DFT results

Compound & System & Theory & Remark & Result \\
\hline
Cl_i in a-Ga-Zn-O (Ga:Zn = 1:5) & site where the -1 charge state is a chloride anion, Cl coordinated to three Zn atoms at 2.38, 2.41 and 2.67 Å, E$_{F}$ at the conduction band edge, with respect to 1/2 Cl$_{2}$ & HSE06 (relaxed in HSE06) & a learned potential made the glass; not checked against measurements; one site in one model; includes a lasting rearrangement of the glass & formation energy at charge -1 -1.88 eV \\
Cl_i in a-Ga-Zn-O (Ga:Zn = 2:1) & site where it sits as a chloride ion in charge state -1, Cl bonded to two Zn atoms at 2.31 and 2.40 Å, E$_{F}$ at the CBM, relative to ½Cl$_{2}$ & HISS & a learned potential made the glass; not checked against measurements; one site in one model & formation energy at charge -1 -1.99 eV \\
SiBrI2 adsorbed on Sc/Si-terminated ScSi(010) (axes c < a < b) & - & RPBE//rev-vdW-DF2 & the same calculation in rev-vdW-DF2 missed its lab check; some starts fell apart, so it may be short-lived & formation energy relative to HBr(g), SiH$_{4}$(g), HI(g) and H$_{2}$(g) -3.78 eV \\
HCOO adsorbed on Ru(0001) with a precoverage of 2.9 CH$_{2}$CHCH$_{2}$ nm⁻² & cell cross-section 1.02 nm^2 & optB88-vdW//rev-vdW-DF2 & the same calculation in rev-vdW-DF2 missed its lab check on clean surfaces & formation energy w.r.t. H$_{2}$O(g) + CH$_{4}$(g) + H$_{2}$(g) 0.28 eV; change in adsorbate binding energy from the clean surface (positive = weakened, negative = strengthened) -0.26 eV \\
Si on Hf's site near the interface of HfO2 on Si(001) & 3.1 Å into the amorphous HfO2 from interface 1, the upper (001) face of Si against HfO2, at a site bonded to 6 O, Fermi level at the VBM of Si, against Si and hcp Hf & r2SCAN meta-GGA & one site in one model; not checked against measurements & formation energy of the defect with charge q = 0 2.99 eV \\
adsorbed C atom on the Al-terminated RuAl(100) surface precovered with 11.2 CO/nm² & cell cross-section 1.07 nm^2 & RPBE//rev-vdW-DF2 & the same calculation in rev-vdW-DF2 missed its lab check on clean surfaces; an adsorbed state may be short-lived & formation energy referenced to gas-phase CH$_{4}$ and H$_{2}$ 3.70 eV; change in adsorbate binding energy from the clean surface (positive = weakened, negative = strengthened) 1.02 eV \\
AlCl2 adsorbed on Al-terminated NiAl(100) & - & optB88-vdW//rev-vdW-DF2 & the same calculation in rev-vdW-DF2 missed its lab check & energy of formation from Al(s), HCl(g) and H$_{2}$(g) -3.96 eV \\
atomic tantalum adsorbed on the Al-terminated (110) surface of Al$_{3}$Ta with 2.9 preadsorbed iodine atoms per nm² & cell cross-section 1.4 nm^2 & RPBE//rev-vdW-DF2 & the same calculation in rev-vdW-DF2 missed its lab check on clean surfaces; an adsorbed state may be short-lived & formation energy with respect to Ta(s) 0.76 eV; change in adsorbate binding energy from the clean surface (positive = weakened, negative = strengthened) -1.27 eV \\
HCOO adsorbed on Ir(211) precovered with 1.6 acac per nm² & 1.82 nm² cell, acac: acetylacetonate & rev-vdW-DF2 & this method missed its lab check on clean surfaces; the layer rearranges into a lower form than its reference; the search may have missed a lower arrangement of the layer & formation energy w.r.t. H$_{2}$O(g) + CH$_{4}$(g) + H$_{2}$(g) 0.46 eV \\
atomic H adsorbed on Rh(211) precovered with 10.1 H per nm² & 1.78 nm² cell & optB88-vdW//rev-vdW-DF2 & the same calculation in rev-vdW-DF2 missed its lab check on clean surfaces & ΔE$_{f}$ (vs. H$_{2}$(g)) -0.34 eV \\
single O$_{2}$ molecule in an interstitial position in amorphous 1:1 In-Zn oxide & at a site beside a void where it rests at charge 0 as a triplet O2 molecule, with O bonded to no metal, and O bonded to In at 2.41 Å, In at 2.62 Å, Fermi level at the conduction band minimum, against O2 gas & r2SCAN meta-GGA & a learned potential made the glass; not checked against measurements, and a related check on crystals missed; without dispersion; one site in one model; in a larger cell the conduction band may take its electrons & formation energy at charge -2 0.43 eV \\
atomic O adsorbed on Mo(321) precovered with 2.7 CH2CHCH2 per nm² & 1.11 nm² cell & RPBE//rev-vdW-DF2 & the same calculation in rev-vdW-DF2 missed its lab check on clean surfaces & formation energy referenced to gas-phase H$_{2}$O and H$_{2}$ -1.25 eV; change in adsorbate binding energy from the clean surface (positive = weakened, negative = strengthened) 0.17 eV \\
O_i near the interfaces of Hf$_{0.5}$Zr$_{0.5}$O$_{2}$ with a SiO$_{2}$ interlayer on Si(001) & 1.5 Å into the amorphous SiO2 from interface 3, the second interface of SiO2 with Hf0.5Zr0.5O2, bonded to 1 O + 1 Si at charge 0, bonded to 2 Si at charge -2, Fermi level at the VBM of Si, against O2 molecules & HSE06 hybrid DFT & one site in one model; not converged with the cell's size; not checked against measurements & formation energy of the defect with charge q = -1 0.76 eV; formation energy of the defect with charge q = -2 -0.51 eV \\
carbon interstitial (C_i) in the vicinity of the Al$_{2}$O$_{3}$–4H-SiC(0001) interface & 3.1 Å into the amorphous Al2O3 from interface 1, the Si face, (0001), of 4H-SiC against Al2O3, bonded to 1 Al + 2 O at charge +2, bonded to 4 Al at charge -4, Fermi level at the VBM of 4H-SiC, against graphite & HISS & one site in one model; includes a wider rearrangement of the stack; the defect moves or rebonds away from this site; not converged with the cell's size; its depth differs with its charge; not checked against measurements & formation energy of the defect with charge q = -4 12.73 eV \\
missing oxygen atom near the interface of o-HfO$_{2}$(100) on a-SiO$_{2}$ & 5.7 Å into the orthorhombic HfO2 from interface 2, at a site bonded to 3 Hf, Fermi level at the VBM of orthorhombic HfO2, against O2 molecules & HISS & one site in one model; a nearby site is lower; a lower state of another sort isn't counted; not checked against measurements & formation energy of the defect with charge q = +2 -2.00 eV \\
SiCl3 adsorbed on Si-terminated PtSi(011) (axes b < a < c) precovered with 5.1 Cl per nm² & 1.58 nm² cell & RPBE//rev-vdW-DF2 & the same calculation in rev-vdW-DF2 missed its lab check on clean surfaces; the surface itself rearranges; the layer rearranges into a higher form than its reference, and a lower one may exist & formation energy w.r.t. HCl(g) + SiH$_{4}$(g) + H$_{2}$(g) -0.57 eV; change in adsorbate binding energy from the clean surface (positive = weakened, negative = strengthened) 2.00 eV \\
SiFN(CH$_{3}$)$_{2}$ adsorbate on a Si/Ti-terminated (131) slab of C54-type TiSi$_{2}$ (bulk axes a < b < c) & - & RPBE//rev-vdW-DF2 & the same calculation in rev-vdW-DF2 missed its lab check & formation energy against CH$_{4}$(g), NH$_{3}$(g), SiH$_{4}$(g), HF(g) and H$_{2}$(g) 0.00 eV \\
O_i near the Al$_{2}$O$_{3}$/GaN(0001) interface & 3.8 Å into the amorphous Al2O3 from interface 1, the Ga face, (0001), of GaN against Al2O3, bonded to 2 Al + 1 Ga at charge 0, bonded to 2 Al + 1 Ga at charge -2, Fermi level at the VBM of GaN, against O2 molecules & HISS & one site in one model; the defect moves or rebonds away from this site; not checked against measurements & formation energy of the defect with charge q = 0 0.62 eV; formation energy of the defect with charge q = -1 2.34 eV \\
SiH$_{2}$I* on NbSi$_{2}$(10$\bar{1}$2) (Si-terminated) with 16.9 Nb per nm² pre-adsorbed & cell cross-section 1.53 nm^2 & RPBE//rev-vdW-DF2 & the same calculation in rev-vdW-DF2 missed its lab check on clean surfaces; an adsorbed state may be short-lived; the layer has a lower arrangement that the search missed; the layer is metastable & formation energy w.r.t. SiH$_{4}$(g) + HI(g) + H$_{2}$(g) -2.51 eV \\
an O vacancy near the interface of SiO2 on 4H-SiC(1-100) & 4.4 Å into the amorphous SiO2 from interface 1, at a site bonded to 2 Si, Fermi level at the VBM of 4H-SiC, against O2 molecules & HISS & one site in one model; not checked against measurements & formation energy of the defect with charge q = +2 3.54 eV; formation energy of the defect with charge q = +1 5.07 eV; formation energy of the defect with charge q = 0 5.49 eV \\
substitutional hydrogen on an oxygen site, H_O, in amorphous indium tungsten zinc oxide (In:W:Zn = 3:1:2) & averaged across sites, E$_{F}$ at the CBM, relative to half the O$_{2}$ and half the H$_{2}$ energies & HISS & a learned potential made the glass; not checked against measurements; single trapped electrons weren't searched, and may be lower in hybrids; at some sites another trap is over 1 eV lower & formation energy at charge -1 3.70 eV \\
N on O's site near the interface of SiO2 on Si(001) & 1.3 Å into the amorphous SiO2 from interface 2, at a site bonded to 2 Si, Fermi level at the VBM of Si, against N2 molecules and O2 molecules & HISS & one site in one model; includes a wider rearrangement of the stack; not checked against measurements & formation energy of the defect with charge q = +1 5.39 eV; formation energy of the defect with charge q = 0 4.92 eV; formation energy of the defect with charge q = -1 4.95 eV \\
Ta(NH2)Cp(CO)2 adsorbed on N-terminated ε-TaN(10-11) & - & optB88-vdW//rev-vdW-DF2 & the same calculation in rev-vdW-DF2 missed its lab check & formation energy E$_{f}$ with respect to solid tantalum and gaseous CH$_{4}$, H$_{2}$O, NH$_{3}$ and H$_{2}$ 3.36 eV \\
CoCl on Al/Co-terminated CoAl(110) with 6.6 preadsorbed CH$_{3}$ per nm² & cell cross-section 0.91 nm^2 & r2SCAN+rVV10//rev-vdW-DF2 & the same calculation in rev-vdW-DF2 missed its lab check on clean surfaces; the slab's lower magnetic state isn't used & energy of formation from Co(s), HCl(g) and H$_{2}$(g) 0.17 eV \\